Simulation summary

According to DFT-r2SCAN, K6U2Mo4O21 (space group P-1) has a Bader partial charge averaged over K sites of 0.89 e, a Bader partial charge averaged over U sites of 3.07 e, a Bader partial charge averaged over Mo sites of 2.70 e and a Bader partial charge averaged over O sites of -1.06 e.
At the DFT-r2SCAN level, Tb2O(SeO3)2 (space group P42/ncm) shows a Bader partial charge averaged over Tb sites of 2.27 e, a Bader partial charge averaged over Se sites of 2.05 e and a Bader partial charge averaged over O sites of -1.23 e.
According to r²SCAN+rVV10, C14H23NO2 (space group P-1) has a Bader partial charge averaged over C sites of 0.20 e, a Bader partial charge averaged over H sites of 0.04 e, a Bader partial charge averaged over O sites of -1.22 e and a Bader partial charge averaged over N sites of -1.25 e.
According to DFT-r2SCAN, LaYIr4Si4 (space group P4/mmm) has a Bader partial charge averaged over La sites of 1.57 e, a Bader partial charge averaged over Y sites of 1.80 e, a Bader partial charge averaged over Ir sites of -1.56 e and a Bader partial charge averaged over Si sites of 0.72 e.
According to r²SCAN+U+rVV10, CsV2Br6 (space group C2/m) has a Bader partial charge averaged over Cs sites of 0.88 e, a Bader partial charge averaged over V sites of 1.51 e and a Bader partial charge averaged over Br sites of -0.65 e.
According to DFT-r2SCAN, NaNb3Cl8 (space group R-3m) has a Bader partial charge averaged over Na sites of 0.88 e, a Bader partial charge averaged over Nb sites of 1.48 e and a Bader partial charge averaged over Cl sites of -0.67 e.
According to r²SCAN+rVV10, BaAgInBi2 (space group I-4m2) has a Bader partial charge averaged over Ba sites of 1.30 e, a Bader partial charge averaged over Ag sites of -0.11 e, a Bader partial charge averaged over In sites of 0.34 e and a Bader partial charge averaged over Bi sites of -0.76 e.
According to DFT-r2SCAN, Zr2SnGeTe2 (space group P-4m2) has a Bader partial charge averaged over Zr sites of 1.56 e, a Bader partial charge averaged over Sn sites of -0.35 e, a Bader partial charge averaged over Ge sites of -0.82 e and a Bader partial charge averaged over Te sites of -0.97 e.
According to r²SCAN+U+rVV10, Tl2Ni(SeO3)2 (space group C2/m) has a Bader partial charge averaged over Tl sites of 0.76 e, a Bader partial charge averaged over Ni sites of 1.37 e, a Bader partial charge averaged over Se sites of 2.02 e and a Bader partial charge averaged over O sites of -1.15 e.
According to DFT-r2SCAN, YCo2In (space group Pmma) has a Bader partial charge averaged over Y sites of 1.57 e, a Bader partial charge averaged over Co sites of -0.43 e and a Bader partial charge averaged over In sites of -0.72 e.
According to r²SCAN+rVV10, RhV3Te8 (space group C2/m) has a Bader partial charge averaged over Rh sites of -0.24 e, a Bader partial charge averaged over V sites of 1.12 e and a Bader partial charge averaged over Te sites of -0.39 e.
According to DFT-r2SCAN, Ca3Ir4In7 (space group C2/m) has a Bader partial charge averaged over Ca sites of 1.41 e, a Bader partial charge averaged over Ir sites of -1.52 e and a Bader partial charge averaged over In sites of 0.26 e.
At the DFT-r2SCAN level, Sc3Pt2Ga4 (space group C2/m) shows a Bader partial charge averaged over Sc sites of 1.58 e, a Bader partial charge averaged over Pt sites of -1.84 e and a Bader partial charge averaged over Ga sites of -0.26 e.
At the DFT-r2SCAN level, Mn3Ti3S8 (space group R-3m) shows a Bader partial charge averaged over Mn sites of 1.26 e, a Bader partial charge averaged over Ti sites of 1.80 e and a Bader partial charge averaged over S sites of -1.15 e.
At the r²SCAN+rVV10 level, MnPdTe6 (space group R-3) shows a Bader partial charge averaged over Mn sites of 0.71 e, a Bader partial charge averaged over Pd sites of -0.17 e and a Bader partial charge averaged over Te sites of -0.09 e.
At the DFT-r2SCAN level, LaScAs2 (space group R-3m) shows a Bader partial charge averaged over La sites of 1.64 e, a Bader partial charge averaged over Sc sites of 1.70 e and a Bader partial charge averaged over As sites of -1.67 e.
According to r²SCAN+rVV10, Sr2GaSiP (space group P21/m) has a Bader partial charge averaged over Sr sites of 1.41 e, a Bader partial charge averaged over Ga sites of 0.00 e, a Bader partial charge averaged over Si sites of -1.21 e and a Bader partial charge averaged over P sites of -1.62 e.
According to r²SCAN+U, FeVO4·H2O (space group P-1) has a Bader partial charge averaged over Fe sites of 2.02 e, a Bader partial charge averaged over V sites of 2.31 e, a Bader partial charge averaged over O sites of -1.12 e and a Bader partial charge averaged over H sites of 0.64 e.
According to DFT-r2SCAN, HfTi4Os (space group C2/m) has a Bader partial charge averaged over Hf sites of 0.61 e, a Bader partial charge averaged over Ti sites of 0.62 e and a Bader partial charge averaged over Os sites of -3.09 e.
According to DFT-r2SCAN, La2MgGa3 (space group Fmmm) has a Bader partial charge averaged over La sites of 1.33 e, a Bader partial charge averaged over Mg sites of 1.21 e and a Bader partial charge averaged over Ga sites of -1.29 e.
At the r²SCAN+U level, CaMnTi(PO4)3 (space group Cc) shows a Bader partial charge averaged over Ca sites of 1.69 e, a Bader partial charge averaged over Mn sites of 2.00 e, a Bader partial charge averaged over Ti sites of 2.50 e, a Bader partial charge averaged over P sites of 3.90 e and a Bader partial charge averaged over O sites of -1.49 e.
According to DFT-r2SCAN, Cu5Zn (space group C2/m) has a Bader partial charge averaged over Cu sites of -0.05 e and a Bader partial charge averaged over Zn sites of 0.24 e.
According to r²SCAN+rVV10, RbAgPu2S4 (space group Cmcm) has a Bader partial charge averaged over Rb sites of 0.81 e, a Bader partial charge averaged over Ag sites of 0.28 e, a Bader partial charge averaged over Pu sites of 1.81 e and a Bader partial charge averaged over S sites of -1.18 e.
At the DFT-r2SCAN level, Na5H7Se4O18 (space group P-1) shows a Bader partial charge averaged over Na sites of 0.91 e, a Bader partial charge averaged over H sites of 0.64 e, a Bader partial charge averaged over Se sites of 2.96 e and a Bader partial charge averaged over O sites of -1.16 e.
At the DFT-r2SCAN level, Fr2Rh3O4 (space group Fmmm) shows a Bader partial charge averaged over Fr sites of 0.85 e, a Bader partial charge averaged over Rh sites of 0.76 e and a Bader partial charge averaged over O sites of -0.99 e.
According to DFT-r2SCAN, YFe4Al8 (space group I4/mmm) has a Bader partial charge averaged over Y sites of 1.55 e, a Bader partial charge averaged over Fe sites of -1.93 e and a Bader partial charge averaged over Al sites of 0.77 e.
At the DFT-r2SCAN level, Mg5Ir2Cu (space group Pbam) shows a Bader partial charge averaged over Mg sites of 1.55 e, a Bader partial charge averaged over Ir sites of -3.11 e and a Bader partial charge averaged over Cu sites of -1.52 e.
At the DFT-r2SCAN level, Zr2IrSi2 (space group Immm) shows a Bader partial charge averaged over Zr sites of 1.52 e, a Bader partial charge averaged over Ir sites of -2.19 e and a Bader partial charge averaged over Si sites of -0.43 e.
According to r²SCAN+U, Mg6MnO8 (space group Fm-3m) has a Bader partial charge averaged over Mg sites of 1.75 e, a Bader partial charge averaged over Mn sites of 1.95 e and a Bader partial charge averaged over O sites of -1.55 e.
At the DFT-r2SCAN level, Y4ScSe5 (space group I4/m) shows a Bader partial charge averaged over Y sites of 1.69 e, a Bader partial charge averaged over Sc sites of 1.56 e and a Bader partial charge averaged over Se sites of -1.66 e.
At the DFT-r2SCAN level, InGaO3 (space group R-3) shows a Bader partial charge averaged over In sites of 1.95 e, a Bader partial charge averaged over Ga sites of 2.00 e and a Bader partial charge averaged over O sites of -1.32 e.
At the DFT-r2SCAN level, Ni2PtGe4 (space group R-3m) shows a Bader partial charge averaged over Ni sites of -0.24 e, a Bader partial charge averaged over Pt sites of -0.76 e and a Bader partial charge averaged over Ge sites of 0.31 e.